Within harmonic transition-state theory on r2SCAN+rVV10//rev-vdW-DF2, CH3CHC* → CH2CHC* + H* on Ru(10-11) (remark: the same calculation in rev-vdW-DF2 missed its lab check on barriers) is found to have a log₁₀ of the forward rate constant k_f (s⁻¹) at 200 °C of 11.2, a log₁₀ of the forward rate constant k_f (s⁻¹) at 300 °C of 11.4, a log₁₀ of the forward rate constant k_f (s⁻¹) at 400 °C of 11.6 and a log10 of the reverse rate coefficient in s⁻¹ per surface site at 300 °C, for unit coverages of the reacting species of 5.7.